Calculated properties

compound & symmetry & method & result \\
\hline
Ti2N2O & I4/mmm & r²SCAN & cell volume per atom 14 Å³/atom \\
HfPdSe4 & P2/m & LAK & D(E) averaged from about 0.2 eV below to about 0.2 eV above EF 0.122 states/eV per atom \\